Relaxed structures from a DFT study of these cases:
- an N vacancy with added 2 H near the interface of Si3N4 on Si(001)
- an N vacancy near the interface of Si3N4 on Si(001)

They can include metastable forms and reference structures, such as a clean host or a free molecule. Learned potentials proposed many of the starting structures, and made any amorphous part.

A periodic cell (H20N71Si163, charge +1), relaxed in r2SCAN:
254
Lattice="11.5491 0 0 0 11.5491 0 0.5542 0.4135 28.1478" pbc="T T T"
N 6.859 3.535 0.029
N 11.4 5.043 0.12
Si 6.562 8.946 0.05
N 6.534 10.634 0.094
H 0.15 5.981 0.356
N 4.143 0.211 0.547
N 4.044 3.895 0.47
Si 9.697 0.469 0.777
Si 9.916 4.576 1.001
Si 9.724 8.486 0.965
Si 2.482 3.448 1.159
Si 5.645 3.789 1.226
Si 2.535 11.516 1.221
Si 2.811 7.72 1.323
Si 5.632 11.412 1.393
Si 5.207 7.828 1.546
Si 9.956 2.373 2.214
Si 2.131 5.66 2.349
Si 9.77 6.411 2.385
Si 5.883 5.806 2.512
Si 9.633 10.219 2.476
Si 5.988 1.905 2.578
Si 2.157 9.636 2.565
Si 2.259 1.79 2.708
Si 5.712 9.681 2.919
Si 8.03 2.158 3.726
Si 0.186 6.056 3.704
Si 0.191 2.143 3.786
Si 7.87 6.057 3.774
Si 0.097 9.885 3.764
Si 3.966 5.771 3.894
Si 7.822 9.853 3.943
Si 4.14 1.924 4.056
Si 3.834 9.736 4.211
Si 0.177 4.106 5.108
Si 7.924 4.079 5.113
Si 0.164 7.928 5.142
Si 0.159 0.222 5.195
Si 7.889 0.268 5.226
Si 7.846 7.894 5.239
Si 4.042 3.923 5.301
Si 3.944 7.704 5.317
Si 4 0.117 5.494
Si 9.822 4.057 6.514
Si 9.804 0.176 6.601
Si 2.057 4.029 6.562
Si 6.016 4.031 6.559
Si 2.017 7.848 6.615
Si 5.925 7.843 6.599
Si 9.804 7.86 6.55
Si 2.007 0.2 6.689
Si 6.008 0.184 6.685
Si 9.807 2.149 7.914
Si 9.806 5.949 7.932
Si 5.974 2.147 7.978
Si 2.034 2.152 7.986
Si 2.049 5.931 7.959
Si 5.963 5.933 7.957
Si 2.06 9.767 7.978
Si 5.965 9.756 7.977
Si 9.8 9.766 7.952
Si 7.906 2.149 9.315
Si 11.68 2.148 9.347
Si 4.005 2.155 9.292
Si 7.883 5.949 9.31
Si 11.704 5.93 9.335
Si 4.004 5.956 9.285
Si 7.879 9.738 9.341
Si 4.012 9.775 9.308
Si 11.708 9.743 9.354
Si 4.011 0.187 10.594
Si 7.886 0.183 10.601
Si 11.706 0.174 10.626
Si 3.996 4.069 10.679
Si 7.879 4.066 10.711
Si 11.707 4.058 10.74
Si 4.01 7.846 10.699
Si 7.868 7.819 10.741
Si 11.719 7.813 10.746
Si 5.945 0.222 11.92
Si 2.095 0.206 11.953
Si 5.916 4.083 12.039
Si 9.79 11.672 11.97
Si 2.105 4.077 12.09
Si 9.791 4.067 12.095
Si 2.112 7.828 12.119
Si 5.914 7.829 12.101
Si 9.791 7.782 12.112
Si 2.131 2.102 13.35
Si 5.88 2.125 13.31
Si 9.789 2.056 13.276
Si 2.073 9.856 13.322
Si 5.979 9.872 13.278
Si 9.794 9.758 13.356
Si 2.134 5.924 13.596
Si 5.882 5.909 13.556
Si 9.796 5.914 13.597
Si 7.838 2.008 14.546
Si 11.714 2.032 14.597
Si 4.044 10.016 14.566
Si 7.865 9.734 14.683
Si 11.713 9.79 14.71
Si 4.016 2.193 14.776
Si 7.806 5.835 14.926
Si 11.761 5.928 14.986
Si 4.023 5.913 15.101
Si 7.85 11.704 15.947
Si 4.15 8.202 15.953
Si 11.641 11.735 16.026
Si 4.027 0.283 16.11
Si 7.825 3.733 16.093
Si 11.677 3.798 16.105
Si 7.784 7.856 16.15
Si 11.86 7.989 16.234
Si 3.976 3.797 16.562
H 9.628 9.805 17.133
Si 9.689 0.695 17.299
Si 9.752 3.158 17.294
Si 9.763 8.315 17.288
Si 2.011 0.263 17.375
Si 2.401 8.662 17.375
Si 6.021 11.661 17.401
Si 5.919 8.488 17.469
Si 6.125 3.177 17.657
Si 1.785 3.353 17.721
N 6.057 10.09 18.198
N 2.191 10.273 18.243
N 6.254 1.509 18.471
N 1.639 1.654 18.506
N 2.786 7.428 18.553
N 5.663 7.304 18.723
H 6.371 6.576 18.762
N 9.732 3.978 18.9
N 1.272 4.551 18.939
H 11.589 7.272 18.895
H 6.788 10.063 18.919
N 6.545 4.261 18.992
N 3.958 5.042 19.438
Si 4.189 6.775 19.398
N 11.194 9.919 19.419
Si 9.967 11.172 19.408
Si 1.364 7.38 19.534
Si 9.88 8.713 19.589
Si 8.14 4.041 19.698
Si 1.308 10.132 19.712
Si 11.266 4.271 19.752
Si 0.779 1.456 20.022
N 8.82 10.076 20.128
Si 6.364 1.608 20.235
Si 5.242 4.156 20.235
N 10.731 0.827 20.325
Si 2.404 4.94 20.259
N 1.699 8.779 20.551
H 10.113 1.567 20.657
N 4.935 2.519 20.732
N 7.708 2.618 20.666
N 0.469 2.969 20.687
N 1.698 6.381 20.82
H 4.098 9.785 20.881
N 1.633 11.559 20.905
N 9.361 7.751 20.958
H 6.261 8.503 21.023
N 8.328 5.048 21.103
N 4.167 7.135 21.168
N 10.896 5.093 21.252
N 6.065 0.406 21.466
Si 2.607 7.73 21.535
H 0.852 11.334 21.535
H 6.508 5.597 21.565
Si 8.446 9.184 21.588
N 5.715 4.973 21.683
Si 9.553 6.151 21.673
N 6.742 9.066 21.723
N 3.031 4.486 21.817
N 4.128 10.053 21.862
Si 8.213 3.587 22.022
Si 4.785 1.475 22.138
Si 11.157 3.543 22.053
Si 4.284 5.707 22.226
Si 5.82 10.407 22.249
H 2.647 2.043 22.27
Si 3.071 11.357 22.289
N 9.718 2.771 22.368
H 11.6 8.758 22.5
H 10.951 11.823 22.801
Si 2.347 3.349 22.861
N 11.323 7.961 23.06
N 2.427 8.068 23.122
N 9.018 9.539 23.222
N 0.692 3.233 23.278
N 9.277 6.417 23.411
N 7.949 3.806 23.736
N 8.211 0.926 23.839
N 5.319 1.907 23.772
Si 9.834 8.072 23.841
N 2.235 10.859 23.791
N 10.929 11.556 23.784
Si 9.063 2.415 23.917
N 4.224 5.95 23.932
Si 1.117 7.434 23.945
N 6.091 10.732 23.963
N 1.364 5.8 24.152
Si 9.251 11.078 24.171
H 4.466 7.866 24.255
Si 2.721 9.216 24.34
Si 6.56 0.816 24.405
N 3.048 3.548 24.375
Si 8.38 5.333 24.491
H 0.605 5.293 24.603
N 4.334 8.759 24.722
Si 0.858 11.563 24.734
Si 2.839 5.229 24.795
Si 11.926 2.771 24.871
N 7.035 6.306 24.887
Si 4.429 2.768 25.032
Si 5.503 5.616 25.027
N 10.229 2.513 25.093
N 1.429 8.451 25.326
Si 5.586 9.725 25.29
N 1.302 1.517 25.489
N 10.113 8.392 25.557
N 5.227 4.099 25.76
N 8.821 10.827 25.84
N 11.907 4.08 25.962
N 9.099 4.905 26.019
N 6.56 0.981 26.142
N 11.917 10.73 26.096
Si 11.677 9.055 26.25
N 3.906 1.724 26.297
Si 10.261 3.722 26.283
N 6.987 8.827 26.282
Si 8.828 9.218 26.357
N 2.818 5.325 26.522
Si 6.766 7.063 26.457
N 4.732 10.572 26.473
N 5.205 6.47 26.586
Si 2.299 1.729 26.934
Si 5.02 0.62 26.975
H 4.043 10.019 26.967
Si 7.988 11.931 27.008
Si 4.452 5.015 27.08
Si 1.404 4.576 27.195
H 10.173 3.245 27.656
Si 8.582 5.095 27.7
N 7.79 6.593 27.705
Si 11.986 11.101 27.789
N 9.008 1.325 27.884
N 2.054 3.176 27.948
H 2.984 8.313 28.039
N 11.595 9.284 28.003
N 2.024 11.891 27.974
H 7.753 2.98 28.113
H 8.388 7.323 28.08
N 8.845 9.008 28.064

A periodic cell (H20N71Si163, charge +1), relaxed in r2SCAN:
254
Lattice="11.5491 0 0 0 11.5491 0 0.5542 0.4135 28.1478" pbc="T T T"
N 6.865 3.521 0.024
N 11.403 5.007 0.085
Si 6.569 8.943 0.072
N 6.549 10.632 0.127
H 0.121 5.964 0.283
N 4.05 3.92 0.483
N 4.154 0.209 0.583
Si 9.719 0.431 0.82
Si 9.931 4.53 0.985
Si 9.714 8.44 1
Si 2.488 3.444 1.159
Si 5.658 3.788 1.228
Si 2.816 7.717 1.331
Si 2.544 11.505 1.25
Si 5.645 11.408 1.428
Si 5.211 7.821 1.557
Si 9.974 2.35 2.228
Si 2.127 5.655 2.346
Si 9.765 6.364 2.382
Si 5.892 5.798 2.518
Si 9.628 10.187 2.499
Si 5.999 1.908 2.588
Si 2.162 9.625 2.585
Si 2.266 1.791 2.716
Si 5.718 9.668 2.939
Si 8.042 2.152 3.734
Si 0.185 6.047 3.703
Si 0.203 2.141 3.8
Si 7.874 6.039 3.783
Si 0.1 9.877 3.776
Si 3.967 5.764 3.89
Si 7.823 9.841 3.967
Si 4.148 1.924 4.061
Si 3.84 9.728 4.227
Si 0.183 4.105 5.115
Si 7.93 4.07 5.123
Si 0.166 7.919 5.144
Si 0.166 0.218 5.202
Si 7.895 0.265 5.235
Si 7.854 7.878 5.248
Si 4.046 3.922 5.304
Si 3.95 7.693 5.321
Si 4.006 0.117 5.498
Si 9.829 4.058 6.52
Si 9.81 0.177 6.607
Si 2.063 4.03 6.565
Si 6.019 4.028 6.563
Si 2.021 7.844 6.613
Si 5.93 7.835 6.601
Si 9.81 7.857 6.556
Si 2.014 0.201 6.692
Si 6.013 0.185 6.689
Si 9.812 2.151 7.917
Si 9.813 5.949 7.937
Si 5.975 2.147 7.982
Si 2.038 2.154 7.986
Si 2.053 5.932 7.959
Si 5.967 5.93 7.959
Si 2.067 9.766 7.974
Si 5.972 9.754 7.974
Si 9.807 9.767 7.953
Si 4.006 2.159 9.293
Si 7.909 2.154 9.314
Si 11.686 2.155 9.348
Si 11.711 5.936 9.335
Si 4.007 5.96 9.283
Si 7.886 5.952 9.309
Si 7.884 9.742 9.338
Si 4.019 9.777 9.303
Si 11.717 9.749 9.35
Si 4.016 0.189 10.59
Si 7.892 0.188 10.597
Si 11.716 0.181 10.621
Si 3.997 4.076 10.676
Si 7.88 4.072 10.709
Si 11.715 4.068 10.738
Si 7.872 7.823 10.735
Si 11.727 7.822 10.742
Si 4.014 7.851 10.694
Si 5.95 0.232 11.913
Si 2.104 0.212 11.95
Si 5.914 4.095 12.033
Si 9.799 11.68 11.959
Si 2.11 4.089 12.09
Si 9.796 4.082 12.083
Si 2.119 7.84 12.114
Si 5.917 7.838 12.092
Si 9.796 7.792 12.101
Si 2.146 2.112 13.342
Si 5.885 2.138 13.301
Si 9.809 2.07 13.254
Si 9.794 9.768 13.344
Si 2.072 9.864 13.322
Si 5.976 9.881 13.266
Si 5.883 5.922 13.548
Si 2.14 5.942 13.592
Si 9.803 5.929 13.585
Si 7.858 2.039 14.513
Si 11.728 2.032 14.58
Si 4.046 10.034 14.558
Si 7.861 9.754 14.665
Si 11.704 9.787 14.704
Si 4.028 2.207 14.776
Si 7.811 5.865 14.907
Si 11.764 5.935 14.977
Si 4.029 5.942 15.1
Si 7.85 11.74 15.905
Si 4.128 8.235 15.961
Si 11.636 11.736 16.006
Si 4.01 0.296 16.109
Si 7.886 3.764 16.059
Si 11.731 3.8 16.083
Si 7.768 7.884 16.134
Si 11.833 7.985 16.235
Si 4.004 3.827 16.55
H 9.604 9.8 17.137
Si 9.679 0.693 17.272
Si 9.813 3.166 17.267
Si 9.733 8.309 17.299
Si 2.355 8.693 17.366
Si 6.027 11.731 17.36
Si 1.987 11.8 17.377
Si 5.914 8.57 17.452
Si 6.184 3.262 17.613
Si 1.825 3.314 17.716
N 6.077 10.173 18.17
N 2.103 10.255 18.231
N 6.275 1.587 18.431
N 1.631 1.646 18.475
N 2.775 7.486 18.559
H 6.394 6.722 18.802
N 5.679 7.444 18.759
N 9.84 4.018 18.86
N 6.686 4.381 18.922
N 1.367 4.539 18.93
H 11.586 7.22 18.89
H 6.827 10.135 18.872
N 4.053 5.175 19.421
Si 4.197 6.914 19.407
N 11.118 9.895 19.425
Si 9.917 11.164 19.385
Si 1.352 7.385 19.534
Si 8.262 4.097 19.645
Si 9.806 8.719 19.608
Si 11.362 4.263 19.746
Si 1.234 10.155 19.747
Si 0.77 1.367 20.031
N 8.741 10.088 20.122
N 10.66 0.881 20.215
Si 6.451 1.723 20.165
Si 5.415 4.391 20.157
Si 2.5 4.969 20.212
H 10.036 1.668 20.361
N 7.86 2.637 20.579
N 0.533 2.93 20.648
N 1.616 8.771 20.576
N 5.154 2.782 20.681
N 1.739 6.368 20.799
N 1.581 11.525 20.774
H 3.991 10.634 20.875
N 9.289 7.773 20.992
H 6.123 8.79 20.975
N 8.422 5.053 21.078
N 4.154 7.255 21.188
N 10.974 5.074 21.264
N 6.032 0.634 21.511
Si 2.557 7.745 21.541
N 5.811 5.185 21.645
H 6.596 5.823 21.615
Si 8.339 9.237 21.602
Si 9.613 6.163 21.681
N 6.6 9.287 21.728
N 3.129 4.505 21.785
N 3.963 10.585 21.896
Si 11.265 3.493 22.024
Si 8.345 3.587 21.97
Si 5.062 1.942 22.164
Si 4.339 5.815 22.212
H 3.494 2.153 22.294
Si 5.693 10.638 22.315
Si 2.436 11.303 22.319
N 9.816 2.76 22.37
H 11.605 8.745 22.503
H 2.234 1.126 22.773
H 11.023 11.551 22.817
Si 2.512 3.378 22.858
N 2.417 8.013 23.149
N 11.306 7.955 23.064
N 0.866 3.092 23.2
N 8.957 9.531 23.24
N 9.298 6.406 23.416
N 8.009 3.794 23.683
N 5.427 2.018 23.844
Si 9.811 8.075 23.842
N 10.893 11.504 23.827
N 8.226 0.938 23.863
Si 9.123 2.401 23.89
N 4.26 5.952 23.932
Si 1.084 7.375 23.945
N 2.038 10.645 23.894
N 6.049 10.826 24.023
N 1.381 5.737 24.094
Si 9.228 11.065 24.191
H 4.494 7.889 24.251
N 3.112 3.548 24.4
Si 2.668 9.116 24.419
Si 6.607 0.862 24.481
Si 8.412 5.308 24.478
H 0.653 5.217 24.586
N 4.33 8.778 24.714
Si 12.019 2.713 24.828
Si 2.864 5.245 24.792
Si 0.787 11.474 24.811
N 7.071 6.285 24.9
N 10.312 2.499 25.042
Si 5.528 5.629 25.044
Si 4.477 2.795 25.114
Si 5.57 9.75 25.307
N 1.395 8.308 25.39
N 1.318 1.438 25.51
N 10.088 8.377 25.567
N 5.257 4.131 25.814
N 11.982 4.048 25.899
N 8.804 10.828 25.862
N 9.135 4.85 26.004
N 6.583 1.011 26.208
Si 10.334 3.695 26.244
N 11.879 10.656 26.18
N 3.93 1.711 26.319
N 6.991 8.83 26.287
Si 11.66 8.974 26.305
Si 8.82 9.216 26.371
N 2.834 5.342 26.517
Si 6.798 7.068 26.46
N 4.743 10.567 26.522
N 5.222 6.508 26.588
Si 2.307 1.684 26.948
Si 5.042 0.615 27.02
Si 4.466 5.061 27.104
H 4.092 10.005 27.056
Si 8.012 11.928 27.052
Si 1.432 4.552 27.173
H 10.29 3.214 27.62
Si 8.604 5.058 27.68
N 7.832 6.569 27.687
N 9.055 1.313 27.906
N 2.076 3.157 27.934
Si 11.998 11.032 27.856
H 2.998 8.323 28.045
N 2.038 11.856 27.998
H 7.756 2.965 28.123
H 8.411 7.294 28.098
N 8.848 9 28.079
N 11.611 9.198 28.064

A periodic cell (H20N71Si163, net moment 1 μB), relaxed in r2SCAN:
254
Lattice="11.5491 0 0 0 11.5491 0 0.5542 0.4135 28.1478" pbc="T T T"
N 6.873 3.525 0.034
Si 6.564 8.935 0.045
N 11.413 5.031 0.124
N 6.555 10.62 0.126
H 0.148 5.979 0.336
N 4.046 3.917 0.47
N 4.152 0.21 0.563
Si 9.717 0.45 0.799
Si 9.92 4.569 0.987
Si 9.72 8.469 0.969
Si 2.488 3.441 1.147
Si 5.649 3.788 1.217
Si 2.541 11.512 1.222
Si 2.813 7.712 1.325
Si 5.64 11.403 1.407
Si 5.209 7.822 1.545
Si 9.964 2.368 2.214
Si 2.129 5.65 2.345
Si 9.768 6.396 2.383
Si 5.885 5.8 2.51
Si 9.633 10.202 2.485
Si 5.991 1.904 2.575
Si 2.159 9.63 2.565
Si 2.264 1.789 2.705
Si 5.711 9.669 2.927
Si 8.034 2.154 3.722
Si 0.186 6.049 3.701
Si 0.197 2.141 3.785
Si 7.871 6.048 3.773
Si 0.099 9.875 3.766
Si 3.966 5.764 3.889
Si 7.821 9.844 3.948
Si 4.143 1.92 4.053
Si 3.833 9.728 4.214
Si 0.179 4.102 5.108
Si 7.926 4.073 5.113
Si 0.166 7.919 5.141
Si 0.161 0.217 5.191
Si 7.89 0.264 5.224
Si 7.848 7.884 5.241
Si 4.043 3.918 5.299
Si 3.944 7.695 5.315
Si 4.001 0.113 5.491
Si 9.824 4.053 6.513
Si 9.806 7.854 6.55
Si 9.806 0.172 6.598
Si 2.059 4.025 6.561
Si 6.016 4.025 6.557
Si 2.018 7.841 6.613
Si 5.925 7.835 6.597
Si 2.009 0.196 6.686
Si 6.008 0.179 6.682
Si 9.807 2.145 7.912
Si 9.808 5.944 7.932
Si 9.802 9.762 7.949
Si 2.034 2.147 7.983
Si 5.973 2.141 7.976
Si 2.05 5.926 7.957
Si 5.963 5.927 7.955
Si 2.063 9.762 7.973
Si 5.967 9.751 7.973
Si 7.905 2.145 9.311
Si 11.681 2.145 9.345
Si 4.004 2.15 9.29
Si 7.882 5.945 9.307
Si 11.706 5.926 9.333
Si 4.005 5.952 9.283
Si 7.88 9.734 9.337
Si 11.711 9.739 9.349
Si 4.014 9.77 9.303
Si 4.012 0.182 10.591
Si 7.886 0.179 10.597
Si 11.71 0.17 10.621
Si 3.995 4.065 10.677
Si 7.877 4.062 10.707
Si 11.71 4.056 10.737
Si 4.01 7.842 10.695
Si 7.867 7.814 10.736
Si 11.722 7.811 10.742
Si 5.945 0.219 11.916
Si 2.098 0.201 11.951
Si 5.913 4.08 12.037
Si 9.793 11.667 11.961
Si 2.106 4.075 12.09
Si 9.791 4.067 12.085
Si 2.113 7.826 12.116
Si 5.913 7.825 12.097
Si 9.793 7.779 12.104
Si 2.138 2.099 13.346
Si 5.879 2.121 13.307
Si 9.8 2.054 13.259
Si 9.793 9.755 13.348
Si 2.07 9.852 13.322
Si 5.974 9.869 13.273
Si 2.135 5.925 13.595
Si 5.878 5.907 13.553
Si 9.797 5.912 13.587
Si 7.85 2.01 14.524
Si 11.72 2.025 14.587
Si 4.041 10.018 14.565
Si 7.862 9.733 14.673
Si 11.706 9.783 14.708
Si 4.02 2.191 14.779
Si 7.807 5.839 14.914
Si 11.757 5.921 14.98
Si 4.022 5.916 15.105
Si 7.858 11.711 15.924
Si 4.127 8.209 15.956
Si 11.641 11.731 16.017
Si 4.012 0.281 16.115
Si 7.857 3.734 16.068
Si 11.704 3.79 16.094
Si 7.774 7.859 16.142
Si 11.839 7.977 16.231
Si 3.983 3.798 16.565
H 9.614 9.794 17.117
Si 9.69 0.684 17.291
Si 9.782 3.151 17.279
Si 9.745 8.307 17.297
Si 2.364 8.674 17.369
Si 6.028 11.686 17.372
Si 1.993 11.8 17.392
Si 5.908 8.518 17.456
Si 6.159 3.205 17.628
Si 1.792 3.311 17.731
N 6.071 10.12 18.171
N 2.127 10.245 18.224
N 6.28 1.534 18.435
N 1.62 1.646 18.493
N 2.766 7.449 18.546
N 5.654 7.365 18.733
H 6.369 6.644 18.785
N 9.781 3.985 18.871
N 6.623 4.329 18.926
N 1.308 4.527 18.933
H 11.582 7.245 18.893
H 6.803 10.088 18.891
N 3.991 5.101 19.408
Si 4.174 6.832 19.398
N 11.161 9.898 19.422
Si 9.959 11.169 19.412
Si 1.351 7.379 19.539
Si 9.845 8.723 19.6
Si 8.196 4.064 19.663
Si 11.307 4.243 19.755
Si 1.278 10.16 19.755
Si 0.809 1.381 20.084
N 8.781 10.088 20.119
Si 6.389 1.659 20.195
Si 5.328 4.274 20.16
Si 2.442 4.93 20.241
N 10.709 0.846 20.285
H 10.093 1.61 20.548
N 7.772 2.628 20.612
N 5.043 2.661 20.643
N 1.664 8.767 20.562
N 0.491 2.941 20.689
N 1.713 6.362 20.805
N 1.677 11.537 20.778
H 4.05 9.871 20.874
N 9.315 7.767 20.97
H 6.181 8.631 21.027
N 8.363 5.053 21.076
N 10.919 5.088 21.243
N 4.154 7.164 21.173
N 6.01 0.549 21.506
Si 2.581 7.722 21.539
N 5.755 5.059 21.644
H 6.524 5.715 21.58
Si 8.385 9.22 21.59
Si 9.572 6.157 21.662
N 6.668 9.2 21.718
N 3.062 4.452 21.794
N 4.04 10.172 21.846
Si 8.266 3.589 21.986
Si 11.2 3.536 22.055
Si 4.931 1.832 22.182
H 2.302 1.883 22.232
Si 4.285 5.708 22.205
Si 2.702 11.237 22.195
Si 5.721 10.539 22.261
H 3.624 0.924 22.43
N 9.751 2.768 22.359
H 11.611 8.757 22.502
Si 2.409 3.236 22.809
H 11.032 11.581 22.777
N 2.421 8.036 23.136
N 11.318 7.963 23.061
N 8.988 9.539 23.226
N 0.727 3.286 23.293
N 9.276 6.42 23.402
N 7.976 3.811 23.702
N 5.471 2.02 23.846
Si 9.823 8.078 23.828
N 2.124 10.762 23.81
N 10.913 11.527 23.789
N 8.226 0.926 23.851
Si 9.087 2.411 23.893
N 4.224 5.926 23.917
Si 1.102 7.408 23.951
N 6.045 10.796 23.986
N 1.361 5.779 24.135
H 4.474 7.888 24.235
Si 9.25 11.076 24.173
Si 6.599 0.843 24.448
N 3.074 3.505 24.356
Si 2.692 9.181 24.361
H 0.594 5.242 24.521
Si 8.383 5.33 24.471
N 4.324 8.768 24.721
Si 0.822 11.528 24.747
Si 2.833 5.186 24.761
Si 11.946 2.763 24.852
N 7.035 6.302 24.884
Si 5.494 5.628 25.023
N 10.244 2.499 25.08
Si 4.466 2.786 25.058
Si 5.566 9.749 25.284
N 1.415 8.398 25.355
N 1.299 1.49 25.486
N 10.102 8.384 25.553
N 5.23 4.126 25.791
N 8.825 10.826 25.852
N 11.911 4.056 25.97
N 9.102 4.894 26.003
N 11.904 10.706 26.125
N 6.581 0.973 26.19
N 3.925 1.716 26.299
Si 10.264 3.707 26.265
N 6.988 8.831 26.283
Si 11.669 9.028 26.262
Si 6.766 7.067 26.447
Si 8.826 9.214 26.353
N 2.814 5.313 26.499
N 4.74 10.562 26.508
N 5.194 6.501 26.58
Si 2.305 1.713 26.918
Si 5.032 0.616 26.99
H 4.048 10.011 26.999
Si 8.006 11.916 27.034
Si 4.444 5.045 27.078
Si 1.41 4.565 27.184
H 10.142 3.235 27.639
Si 8.587 5.085 27.679
N 7.786 6.58 27.695
Si 11.997 11.075 27.807
N 9.029 1.306 27.912
N 2.065 3.165 27.942
H 2.986 8.306 28.042
N 11.601 9.253 28.023
N 2.035 11.879 27.974
H 7.764 2.97 28.124
H 8.386 7.308 28.073
N 8.847 8.992 28.063
